Simulation summary

Crystal & Symmetry & Case & Method & Remark & Result \\
\hline
tetragonal Hf₃Ge₂ & P4/mbm, no. 127 & strontium atom occupying a hafnium lattice site (4-fold site), 1/18 substitution & DFT-HSE06 & doubtful: it includes the strain energy of another functional's geometry & energy of substitution 3.26 eV \\
monoclinic lutetium digermanate & C2/m, no. 12 & - & MACE-MPA-0+D3(BJ) (machine-learned potential) & - & compression modulus 146 GPa \\
monoclinic Zn₃SeTe₂ & Cc, no. 9 & - & PET-OMat-S (machine-learned potential) & - & wavenumber of the lowest-lying optical phonon at the Brillouin zone centre (negative if imaginary) 39.91 1/cm \\
monoclinic ordered In₀.₇₅Ga₀.₁₂₅Al₀.₁₂₅N & Pm, no. 6 & neutral nitrogen vacancy (site 6 of 8), simulation box of 32 atoms & r2SCAN+rVV10 & doubtful & net spin magnetic moment per cell 0.500 Bohr magnetons; largest local magnetic moment (spin contribution) 0.020 Bohr magnetons \\
UPd2Ge2 & I4/mmm & (100) surface, 4.1 Å film & DFT (LDA) & not the ground state & calculated E_g 0.00 eV \\
orthorhombic Co₃Ag & Pmmn, no. 59 & - & EAM (force field) & - & average volume per atom 12.8 Å3/atom \\
rhombohedral BiFeO3 & R3c & Hf substituting for Fe, 1 in 6 & BEEF-vdW & doubtful: it includes the strain energy of another functional's geometry & energy of substitution -5.73 eV \\
tetragonal SrMg₂Ag₄(100) surface & I4/mmm, no. 139 & 7.2 Å thick & BLYP & doubtful & electronic DOS in a window of about ±0.2 eV centered on the Fermi energy 0.476 states/eV per atom \\
tetragonal titanium(II) telluride & P4/nmm, no. 129 & - & rVV10 & - & electronic DOS in a window of about ±0.4 eV centered on the Fermi energy 0.860 states/eV per atom \\
monoclinic In₃Al₃PAs₅ & Pm, no. 6 & silicon atom occupying an arsenic lattice site (site 3 of 5), 1/10 substitution & DFT (LDA) & doubtful & calculated widest gap in the density of states around E_F 0.248 eV \\
La2Au4GaSi3 & P-4m2 & neutral La vacancy, 30-atom cell & DFT-HSE06 & - & electronic DOS in a window of about ±0.4 eV centered on the Fermi energy 0.334 states/eV per atom \\
orthorhombic In₄GaAl₂P₇ & Imm2, no. 44 & - & DFT-HSE06 & - & calculated widest gap in the density of states around E_F 2.007 eV; calculated energy gap between occupied and unoccupied states 2.007 eV \\
tetragonal AgIn₅ & P4/mmm, no. 123 & - & DFT-PBEsol & without LO-TO splitting & highest optical phonon frequency at Γ 117 1/cm \\
rhombohedral CdZn₂S₂Se(112̄0) surface & R3m, no. 160 & 9.8 Å thick & PET-MAD-S 1.6 (machine-learned potential) & - & surface energy 0.31 J/m^2 \\
SrHgO2 & R-3m & Ag substituting for Hg, 1 in 7 & MS1 & - & net spin magnetic moment per cell 1 Bohr magnetons; largest local magnetic moment (spin contribution) 0.296 Bohr magnetons \\
tetragonal Li₂MgTiO₄(100) surface & I4̄m2, no. 119 & 6.0 Å thick & DFT-HSE06 & - & calculated smallest direct gap 3.679 eV \\
tetragonal PdAu₂In & P4/mmm, no. 123 & neutral indium vacancy, simulation box of 32 atoms & HISS & - & electronic DOS in a window of about ±0.4 eV centered on the Fermi energy 0.285 states/eV per atom \\
trigonal ordered HfSe₁.₈Te₀.₂ & P3m1, no. 156 & antimony atom occupying a selenium lattice site (site 1 of 9), 1/27 substitution & HSE06+D3(BJ) & doubtful: it includes the strain energy of another functional's geometry & energy of substitution 3.08 eV \\
rhombohedral Ba₄N₂FBr & R3̄m, no. 166 & germanium atom occupying a nitrogen lattice site, 1/8 substitution & DFT-r2SCAN & - & net spin magnetic moment per cell 1 Bohr magnetons; largest local magnetic moment (spin contribution) 0.498 Bohr magnetons \\
Pd4Au2Cu5 & C2/m & (100) surface, 12.8 Å film & r2SCAN+SOC & - & work function Φ 4.69 eV \\
Hf3Zr4CN6 & P1 & neutral N vacancy (site 1 of 6), 28-atom cell, from the pure elements & DFT-HSE06 & doubtful: it includes the strain energy of another functional's geometry & ΔE_f 3.27 eV \\
monoclinic Ta₂NbMo₂S₁₀ & Cm, no. 8 & freestanding sheet, 1 ML & rVV10 & - & energy of cleavage 0.48 J/m^2 \\
Zr6RuBi2 & P31m & Hf substituting for Zr (14-fold site), 1 in 18 & WC & - & electronic DOS in a window of about ±0.4 eV centered on the Fermi energy 0.933 states/eV per atom \\
tetragonal U₂W & I4/mmm, no. 139 & - & DFT-HSE06 & - & electronic DOS in a window of about ±0.4 eV centered on the Fermi energy 1.424 states/eV per atom \\